Pt1 Ta5 (Cmmm); r2SCAN meta-GGA; lowest ω_opt(Γ) (< 0 if imaginary): 83.58 cm-1